TiNiSi (P-62m), (10-10) surface, 10.5 Å film | BEEF-vdW | electron work function: 3.84 eV
Ga4PAs2Sb (Pm), neutral Sb-on-As antisite (site 1 of 2), 32-atom cell, from the pure elements | r2SCAN | formation energy: 0.62 eV